Formula	System	Method	Remark	Result
amorphous SiO2 after drying, with exposed, strained Si and a free OH coverage of 1.4 per nm²	reaction O-H* + HfCl4 → O-HfCl3* + HCl, A = 1.45 nm² per cell	ωB97M-V//r2SCAN+rVV10	r2SCAN+rVV10 missed its lab check on barriers; a lower path may exist; one patch of a glass that a learned potential made; the slab has a lower form	energy barrier with respect to the adsorbed state 1.03 eV; transition-state energy referenced to the reactants at infinite separation -0.27 eV
a-HfO2 with an areal fluorine density of 6.7×10¹⁴ cm⁻²	etch step *HfF5 + *O + HF(g) + HF(g) → *HfF5-F + *O-H + HF(g) (HF splitting its H-F bond over HfF5 and O, with a second HF as the proton's relay), at a site where one Hf atom starts bonded to F at 1.89, F at 2.06, F at 2.09, F at 2.15, F at 2.16, O at 1.96 Å, 1.19 nm² cell	HSE06-D3(BJ)//r2SCAN+rVV10	not checked against measurements; one patch of a glass that a learned potential made; one site of one small amorphous model; the barrier may be largely the molecule's release from another site; the surface is metastable, as it has a lower form	reaction barrier with respect to the adsorbed reactant 0.50 eV; energy of the TS referenced to the separated reactants -0.81 eV; ETS − E_intermediate for the reverse step 0.56 eV
Ge(111) with a single hydrogen atom chemisorbed on each first-layer germanium atom	etch step (*Ge)2GeF2 + HF(g) + NH3(g) → (*Ge)GeF3 + *GeH + NH3(g) (HF breaking the Ge-Ge back bond, with NH3 as the proton's relay; once the site has reacted with 1 HF), simulation cell of 1.25 nm²	HSE06-D3(BJ)//r2SCAN+rVV10 with a ωB97M-V cluster correction	r2SCAN+rVV10 missed its lab check on barriers	reaction barrier measured from the adsorbed initial state 1.54 eV; ΔE‡ measured from the separated reactants 0.57 eV; backward activation energy Ea,b (adsorbed products as reference) 1.00 eV
Si(110) with a single hydrogen atom chemisorbed on each first-layer silicon atom	etch step (*Si)(*SiH)2SiF + HCl(g) → (*Si)(*SiH)SiClF + *SiH2 (HCl breaking the Si-Si chain bond), simulation cell of 1.25 nm²	rev-vdW-DF2//r2SCAN+rVV10	r2SCAN+rVV10 missed its lab check on barriers	reaction barrier measured from the adsorbed initial state 1.60 eV; ΔE‡ measured from the separated reactants 1.37 eV; reverse activation barrier 1.26 eV
unpassivated β-Si3N4 (0001) surface	etch step *Si + *NH2 + HCl(g) → *Si-Cl + NH3(g) (HCl turning NH2 into NH3; once the site has reacted with 2 HCl), simulation cell of 1.50 nm²	rev-vdW-DF2//r2SCAN+rVV10	not checked against measurements; the surface is metastable, as it has a lower form	reaction barrier measured from the adsorbed initial state 0.53 eV; ΔE‡ measured from the separated reactants -0.13 eV; backward activation energy Ea,b (adsorbed products as reference) 1.97 eV; overall Ea (max. rise from any state to a later one, incl. desorption) 1.92 eV
amorphous Zn2SiO4	reaction Si-O + H2O → Si-OH + H-O of one molecule with one Si-O bond, at one 1.6 Å bond picked for a low transition state, with the attacked Si bonded to 4 O, and the leaving O to 1 Si and 1 Zn at an angle of 109° to the bond	PBE0-D3(BJ) on r2SCAN+rVV10 geometries	barely checked against measurements; a learned potential made the glass; other bonds change too; probably about 0.2 eV too low, to judge by coupled cluster on molecules; the search is unsure in glasses with a metal; the highest of 2 saddles; includes the molecule's move from another atom, where it may react more easily	activation energy Ea from the lowest-energy pre-reaction state at the bond 0.83 eV
a-Al2O3 slab with 7.2 surface OH per nm²	reaction O-H* + SiCl4 → O-SiCl3* + HCl, A = 1.11 nm² per cell	rev-vdW-DF2//r2SCAN+rVV10	r2SCAN+rVV10 missed its lab check on barriers; a higher saddle may lie on the way; includes a surface proton's move; one patch of a glass that a learned potential made; other bonds change too; the slab has a lower form	energy barrier with respect to the adsorbed state 0.17 eV
bare anatase TiO2(101)	reaction MoO2Cl* → MoO2* + Cl* (further dissociation; following MoO2Cl2 → MoO2Cl* + Cl*; the grafted Mo is bonded to two O of the surface), 1.16 nm² cell	RPBE//r2SCAN+rVV10	not checked against measurements	reaction barrier 1.34 eV; barrier for the reverse reaction 1.02 eV
otherwise hydrogen-terminated silicon (001)-(2×1) with one tin atom in the nearest equivalent top site not bonded to the reaction site	reaction Cl* + H* → HCl(g) (recombinative desorption) at the two atoms of one dimer (Si-Cl and Si-H), A = 2.36 nm² per surface cell	rev-vdW-DF2//r2SCAN+rVV10	r2SCAN+rVV10 missed its lab check on barriers; no saddle was found	reaction barrier 2.81 eV
Si0.5Ge0.5(100) (2×1) reconstruction with one H on each atom of the dimers	etch step (*Ge)2(*GeH)SiH + H2O(g) → (*Ge)2SiH(OH) + *GeH2 (H2O breaking the Si-Ge dimer bond), bonded neighbors of one Si in the initial state: H (1.49 Å), Ge (2.38 Å), Ge (2.39 Å), Ge (2.44 Å), lateral cell area 1.22 nm²	r2SCAN+rVV10	this method missed its lab check on barriers; one random arrangement of the alloy	reaction barrier with respect to the adsorbed reactant 1.14 eV; energy of the TS referenced to the separated reactants 0.95 eV; reverse activation barrier, Ea,rev 1.65 eV; overall energy barrier (largest energy rise from any state to any later state) 1.14 eV
(0001) surface of wurtzite CoO bearing 5.7 bridging OH groups per square nanometre, representing cobalt native oxide	reaction O-H* + Ru(dmbd)(CO)3 → O-Ru(CO)3(dmbd·H)* (Ru(dmbd)(CO)3 = tricarbonyl(2,3-dimethylbutadiene)ruthenium), A = 1.40 nm² per cell	rev-vdW-DF2//r2SCAN+rVV10	r2SCAN+rVV10 missed its lab check on barriers; a lower path may exist; this method nearly closes the oxide's gap	energy barrier with respect to the adsorbed state 1.60 eV; transition-state energy referenced to the reactants at infinite separation 1.10 eV
bare Cu(111) slab	reaction C4H10O3P* + H2 → BuPO3H2 + H* at a full inhibitor layer of butylphosphonic acid (bound by BuPO3H2 → PC4H10O3* + ½ H2; 5.4 per nm²), A = 1.48 nm² per cell	rev-vdW-DF2//r2SCAN+rVV10	r2SCAN+rVV10 missed its lab check on layers' densities and losses; includes a rearrangement of the surface; other bonds change too; the saddle may be that of another motion; the top comes before the co-reactant splits	energy barrier with respect to the adsorbed state 1.00 eV
monoclinic ZrO2(-111) with a bridging hydroxyl coverage of 4.5 OH/nm²	reaction O-H* + Hf(NMe2)4 → O-Hf(NMe2)3* + HNMe2 (first ligand exchange), A = 1.33 nm² per surface cell	rev-vdW-DF2//r2SCAN+rVV10	r2SCAN+rVV10 missed its lab check on barriers	activation energy with respect to the adsorbed reactant 0.27 eV; apparent barrier referenced to separated reactants -2.08 eV; energy barrier of the reverse surface reaction, from adsorbed products 0.71 eV; effective energy barrier including the desorption step (largest climb from any state to any later state) 0.47 eV
H-terminated 4H-SiC(0001) (one H per surface Si atom)	etch step (*C)3SiH + HCl(g) → (*C)3SiCl + H2(g) (HCl replacing H), simulation cell of 0.98 nm²	rev-vdW-DF2//r2SCAN+rVV10	r2SCAN+rVV10 missed its lab check on barriers; on the hexagonally stacked one of this polytype's two terraces	reaction barrier measured from the adsorbed initial state 1.61 eV; ΔE‡ measured from the separated reactants 1.49 eV; backward activation energy Ea,b (adsorbed products as reference) 2.49 eV; overall Ea (max. rise from any state to a later one, incl. desorption) 1.61 eV
a-Ta2O5 slab with 4.7 surface OH per nm²	reaction EtOH → OEt* + H* (by O-H scission; EtOH = ethanol), A = 1.27 nm² per cell	HSE06-D3(BJ)//r2SCAN+rVV10	r2SCAN+rVV10 missed its lab check on barriers; a lower path may exist; one patch of a glass that a learned potential made; the slab has a lower form	energy barrier with respect to the adsorbed state 0.77 eV; transition-state energy referenced to the reactants at infinite separation -0.38 eV